First-principles data

Y6N5F (space group C2/m) by AM05 → density of states N(E) averaged over approximately EF ± 0.4 eV 0.207 states/eV per atom
LaTi2O6 (space group I-42m), Sr substituting for La, 1 in 4 by DFT (PBEsol) → density of states N(E) averaged over approximately EF ± 0.4 eV 0.500 states/eV per atom
Ti2Nb5Mo (space group I4/mmm) by r2SCAN+SOC → density of states N(E) averaged over approximately EF ± 0.4 eV 1.390 states/eV per atom
Ti7VC4 (space group R3m) by r2SCAN meta-GGA → density of states N(E) averaged over approximately EF ± 0.4 eV 0.596 states/eV per atom
Pd2SrGe2 (space group I4/mmm), K_{Sr}, 1/5 substitution by DFT (PBEsol) → density of states N(E) averaged over approximately EF ± 0.4 eV 0.532 states/eV per atom
InPtMg2Sr (space group I4mm), Hg_{In}, 1/5 substitution by HSE06 hybrid DFT → density of states N(E) averaged over approximately EF ± 0.4 eV 0.444 states/eV per atom
ordered Ta0.2Nb0.8 (space group I4/m), Sc_{Ta}, 1/5 substitution by HSE06 hybrid DFT → density of states N(E) averaged over approximately EF ± 0.4 eV 1.109 states/eV per atom
In3Rh2Hf3 (space group P31m) by r2SCAN-L → density of states N(E) averaged over approximately EF ± 0.4 eV 0.449 states/eV per atom
AlIrLa (space group P-62m), Ga_{Al}, 11.1% Ga doping by r2SCAN-L → density of states N(E) averaged over approximately EF ± 0.4 eV 0.691 states/eV per atom
LuAuAl (space group P31m), neutral Al interstitial, 27-atom cell by vdW-DF → density of states N(E) averaged over approximately EF ± 0.4 eV 0.358 states/eV per atom
Nb4FeP (space group P4/mcc), neutral Nb-on-Fe antisite, 24-atom cell by r2SCAN meta-GGA → density of states N(E) averaged over approximately EF ± 0.4 eV 0.935 states/eV per atom
Ir6WTa (space group P4/mmm) by DFT (PBEsol) → density of states N(E) averaged over approximately EF ± 0.4 eV 0.468 states/eV per atom
InSc2Mg (space group P4/mmm), Hg_{In}, 1/8 substitution by r2SCAN+SOC (remark: doubtful: the average over energy may be far from the value at the Fermi level itself, and can even change the other way) → density of states N(E) averaged over approximately EF ± 0.4 eV 0.788 states/eV per atom
Hf5MnSb2 (space group C2/c), neutral Hf vacancy (15-fold site), 32-atom cell by DFT (PBEsol) → density of states N(E) averaged over approximately EF ± 0.4 eV 0.889 states/eV per atom, electron spin polarization in an energy window around EF 2.71 %, maximum site-projected spin moment 0.804 Bohr magnetons
AlCu7 (space group Fm-3m), neutral Al_{Cu} (next to 2 Al and 10 Cu), calculated in a cell of 32 atoms by r2SCAN meta-GGA → density of states N(E) averaged over approximately EF ± 0.4 eV 0.284 states/eV per atom
Au4Pd2Ca (space group I4/mmm) by r2SCAN meta-GGA → density of states N(E) averaged over approximately EF ± 0.4 eV 0.344 states/eV per atom, polycrystalline shear modulus in the Voigt-Reuss-Hill approximation 35.14 GPa, Hill-averaged Young's modulus 96.34 GPa, c11 163.3 GPa, c12 122.4 GPa, c13 86.93 GPa